Calculated properties

Crystal & Symmetry & System & Functional & Remark & Result \\
\hline
beta-silicon carbide & - & B incorporated on the Si sublattice, q = -1, defect density 1×10²⁰ cm⁻³, without phonon-carrier scattering & HSE06 (partly with r²SCAN force constants) + T-matrix and Boltzmann transport & the same calculation in r2SCAN missed its lab check on dopants that give free carriers; the defect's scattering is probably a little low & lattice thermal conductivity at 300 K with a boundary scattering length of 20 nm 35.0 W m⁻¹ K⁻¹; lattice thermal conductivity at 300 K with a boundary scattering length of 100 nm 97.6 W m⁻¹ K⁻¹; lattice thermal conductivity at 300 K with a boundary scattering length of 1000 nm 231 W m⁻¹ K⁻¹ \\
wurtzite zinc(II) oxide & P6$_{3}$mc, No. 186 & Er incorporated on the Zn sublattice, defects of charge +1 at 1×10²⁰ cm⁻³, no scattering by free electrons or holes, mean over crystal directions & PBEsol (partly with r²SCAN force constants) + T-matrix and Boltzmann transport & the same calculation in r2SCAN missed its lab check on dopants that give free carriers; the defect's scattering is probably a little low & lattice thermal conductivity at 300 K with a boundary scattering length of 20 nm 8.69 W m⁻¹ K⁻¹; lattice thermal conductivity at 300 K with a boundary scattering length of 100 nm 14.7 W m⁻¹ K⁻¹; lattice thermal conductivity at 300 K with a boundary scattering length of 1000 nm 20.5 W m⁻¹ K⁻¹ \\
indium gallium zinc oxide (ZnInGaO$_{4}$) & R3m, No. 160 & vanadium incorporated on the In sublattice, ordered cell, q = +2, no phonon-electron scattering, n$_{def}$ = 1e20 cm⁻³, isotropic average & HSE06 (partly with r²SCAN force constants) + T-matrix and Boltzmann transport & the same calculation in r2SCAN missed its lab check on dopants that give free carriers; the defect's scattering is probably a little low; the change in the bonds probably reaches beyond the atoms calculated; the real, disordered material conducts heat much less well & lattice thermal conductivity at 300 K with a boundary scattering length of 20 nm 4.65 W m⁻¹ K⁻¹; lattice thermal conductivity at 300 K with a boundary scattering length of 100 nm 7.52 W m⁻¹ K⁻¹; lattice thermal conductivity at 300 K with a boundary scattering length of 1000 nm 12.4 W m⁻¹ K⁻¹ \\
2H-aluminum nitride & - & B at an interstitial site, q = +3, w/o free-carrier scattering, directional avg. & HSE06 (partly with r²SCAN force constants) + T-matrix and Boltzmann transport & the same calculation in r2SCAN missed its lab check on dopants that give free carriers; the defect's scattering is probably a little low; from a small supercell, whose images affect the defect strongly & phonon thermal conductivity at 300 K and a defect density of 1 × 10¹⁷ cm⁻³ 339 W m⁻¹ K⁻¹; phononic thermal conductivity at 300 K with 1 × 10¹⁸ defects per cubic centimeter 329 W m⁻¹ K⁻¹; phononic thermal conductivity at 300 K with 1 × 10¹⁹ defects per cubic centimetre 266 W m⁻¹ K⁻¹; κ$_{L}$ at 300 K with 1 × 10²⁰ defects/cm³ 132 W m⁻¹ K⁻¹; lattice thermal conductivity (LTC) with 1 × 10^21 defects/cm^3 at T = 300 K 48.3 W m⁻¹ K⁻¹ \\
α-aluminum oxide & R$\bar{3}$c, No. 167 & Co incorporated on the Al sublattice, defect density 1e20 cm-3, -1 charge state, 3 unpaired spins, electron-phonon scattering not included & r²SCAN + T-matrix and Boltzmann transport & this method missed its lab check on dopants that give free carriers; the defect's scattering is probably a little low; leaves out scattering by the defect's spin or reorientation & lattice thermal conductivity perpendicular to the c axis at 300 K 32.5 W m⁻¹ K⁻¹; phonon thermal conductivity parallel to the c-axis at T = 300 K 33.2 W m⁻¹ K⁻¹ \\
cubic diamond (carbon) & - & substitutional H, H relaxes away from the ideal site, net defect charge +1, phonon scattering by carriers not included & PBEsol (partly with r²SCAN force constants) + T-matrix and Boltzmann transport & the same calculation in r2SCAN missed its lab check on dopants that give free carriers; from a small supercell, whose images affect the defect strongly & phonon thermal conductivity at 300 K and a defect density of 1 × 10¹⁷ cm⁻³ 2300 W m⁻¹ K⁻¹; phononic thermal conductivity at 300 K with 1 × 10¹⁸ defects per cubic centimeter 2190 W m⁻¹ K⁻¹; phononic thermal conductivity at 300 K with 1 × 10¹⁹ defects per cubic centimetre 1590 W m⁻¹ K⁻¹; κ$_{L}$ at 300 K with 1 × 10²⁰ defects/cm³ 679 W m⁻¹ K⁻¹; lattice thermal conductivity (LTC) with 1 × 10^21 defects/cm^3 at T = 300 K 237 W m⁻¹ K⁻¹ \\
wurtzite gallium(III) nitride & P6$_{3}$mc, No. 186 & S incorporated on the N sublattice, q = +1, w/o free-carrier scattering, directional avg. & HSE06 (partly with r²SCAN force constants) + T-matrix and Boltzmann transport & the same calculation in r2SCAN missed its lab check on dopants that give free carriers; the defect's scattering is probably a little low & phonon thermal conductivity at 300 K and a defect density of 1 × 10¹⁷ cm⁻³ 238 W m⁻¹ K⁻¹; phononic thermal conductivity at 300 K with 1 × 10¹⁸ defects per cubic centimeter 237 W m⁻¹ K⁻¹; phononic thermal conductivity at 300 K with 1 × 10¹⁹ defects per cubic centimetre 223 W m⁻¹ K⁻¹; κ$_{L}$ at 300 K with 1 × 10²⁰ defects/cm³ 161 W m⁻¹ K⁻¹; lattice thermal conductivity (LTC) with 1 × 10^21 defects/cm^3 at T = 300 K 79.7 W m⁻¹ K⁻¹ \\
rutile germania & - & vacancy on O's site, q = +2, defect density 1×10²⁰ cm⁻³, without phonon-carrier scattering & HSE06 (partly with r²SCAN force constants) + T-matrix and Boltzmann transport & the same calculation in r2SCAN missed its lab check on dopants that give free carriers; the defect's scattering is probably a little low; a lower structure may have been missed; this charge state may not be the stable one & lattice thermal conductivity perpendicular to the c axis at 300 K 34.0 W m⁻¹ K⁻¹; phonon thermal conductivity parallel to the c-axis at T = 300 K 56.4 W m⁻¹ K⁻¹ \\
zinc-blende InP & F-43m & Mn on In's site, charge -1, 5 unpaired electrons, no free-carrier scattering, 1e20 defects/cm³ & PBEsol (partly with r²SCAN force constants) + T-matrix and Boltzmann transport & the same calculation in r2SCAN missed its lab check on dopants that give free carriers; the defect's scattering is probably a little low; leaves out scattering by the defect's spin or reorientation; the change in the bonds probably reaches beyond the atoms calculated & κ$_{lat}$ at 300 K with the defect modeled as a pure force-constant perturbation 35.4 W m⁻¹ K⁻¹ \\
β-Si3N4 & P63/m & Y on Si's site, charge -1, no free-carrier scattering, averaged over directions & r²SCAN + T-matrix and Boltzmann transport & this method missed its lab check on dopants that give free carriers; the defect's scattering is probably a little low; rough, as it's largely extrapolated to long waves; this method makes the pure crystal's conductivity far too high & lattice thermal conductivity (LTC) with 1 × 10^21 defects/cm^3 at T = 300 K 17.7 W m⁻¹ K⁻¹ \\
silicon-I & - & substitutional O, charge state 0, optimized geometry with off-center O, similar to an interstitial-vacancy complex & HSE06 (partly with r²SCAN force constants) + T-matrix and Boltzmann transport & the same calculation in r2SCAN missed its lab check; from a small supercell, whose images affect the defect strongly & phonon thermal conductivity at 300 K and a defect density of 1 × 10¹⁷ cm⁻³ 172 W m⁻¹ K⁻¹; phononic thermal conductivity at 300 K with 1 × 10¹⁸ defects per cubic centimeter 162 W m⁻¹ K⁻¹; phononic thermal conductivity at 300 K with 1 × 10¹⁹ defects per cubic centimetre 121 W m⁻¹ K⁻¹; κ$_{L}$ at 300 K with 1 × 10²⁰ defects/cm³ 52.7 W m⁻¹ K⁻¹ \\
zinc-blende GaP & F-43m & interstitial O, neutral & PBEsol (partly with r²SCAN force constants) + T-matrix and Boltzmann transport & the same calculation in r2SCAN missed its lab check; rough, as an atom is too loosely held to be harmonic & phonon thermal conductivity at 300 K and a defect density of 1 × 10¹⁷ cm⁻³ 96.8 W m⁻¹ K⁻¹; phononic thermal conductivity at 300 K with 1 × 10¹⁸ defects per cubic centimeter 95.4 W m⁻¹ K⁻¹; phononic thermal conductivity at 300 K with 1 × 10¹⁹ defects per cubic centimetre 84.9 W m⁻¹ K⁻¹; κ$_{L}$ at 300 K with 1 × 10²⁰ defects/cm³ 51.2 W m⁻¹ K⁻¹; lattice thermal conductivity (LTC) with 1 × 10^21 defects/cm^3 at T = 300 K 18.8 W m⁻¹ K⁻¹ \\
α-Ga2O3 & R-3c & Sn on Ga's site, charge +1, no free-carrier scattering, 1e20 defects/cm³, averaged over directions & PBEsol (partly with r²SCAN force constants) + T-matrix and Boltzmann transport & the same calculation in r2SCAN missed its lab check on dopants that give free carriers & lattice thermal conductivity κ$_{L}$ at 300 K in the mass-only approximation for defect scattering 14.7 W m⁻¹ K⁻¹ \\
zinc-blende aluminium phosphide & - & Be incorporated on the Al sublattice, q = -1, defect density 1×10²⁰ cm⁻³, without phonon-carrier scattering & r²SCAN + T-matrix and Boltzmann transport & this method missed its lab check on dopants that give free carriers; the defect's scattering is probably a little low & lattice thermal conductivity at 300 K with a boundary scattering length of 20 nm 12.7 W m⁻¹ K⁻¹; lattice thermal conductivity at 300 K with a boundary scattering length of 100 nm 29.6 W m⁻¹ K⁻¹; lattice thermal conductivity at 300 K with a boundary scattering length of 1000 nm 57.3 W m⁻¹ K⁻¹ \\
bixbyite indium(III) oxide & - & As incorporated on the O sublattice, 1E20 defects/cm3 of charge +1, As relaxes away from the ideal site, phonon scattering by carriers not included & PBEsol (partly with r²SCAN force constants) + T-matrix and Boltzmann transport & the same calculation in r2SCAN missed its lab check on dopants that give free carriers; the defect's scattering is probably a little low & lattice thermal conductivity at 300 K with a boundary scattering length of 20 nm 2.94 W m⁻¹ K⁻¹; lattice thermal conductivity at 300 K with a boundary scattering length of 100 nm 4.37 W m⁻¹ K⁻¹; lattice thermal conductivity at 300 K with a boundary scattering length of 1000 nm 6.99 W m⁻¹ K⁻¹ \\
baddeleyite-type hafnia & - & averaged over crystallographic directions & PBEsol (partly with r²SCAN force constants) + Boltzmann transport (3- and 4-phonon scattering) & not checked against measurements; the host's anharmonic force constants fit less well than usual & κ$_{ph}$ at 300 K for monoisotopic material 13.2 W m⁻¹ K⁻¹ \\
zinc-blende boron phosphide & - & As incorporated on the P sublattice, electrically neutral & r²SCAN + T-matrix and Boltzmann transport & this method missed its lab check & phonon thermal conductivity at 300 K and a defect density of 1 × 10¹⁷ cm⁻³ 471 W m⁻¹ K⁻¹; phononic thermal conductivity at 300 K with 1 × 10¹⁸ defects per cubic centimeter 454 W m⁻¹ K⁻¹; phononic thermal conductivity at 300 K with 1 × 10¹⁹ defects per cubic centimetre 367 W m⁻¹ K⁻¹; κ$_{L}$ at 300 K with 1 × 10²⁰ defects/cm³ 202 W m⁻¹ K⁻¹; lattice thermal conductivity (LTC) with 1 × 10^21 defects/cm^3 at T = 300 K 76.4 W m⁻¹ K⁻¹ \\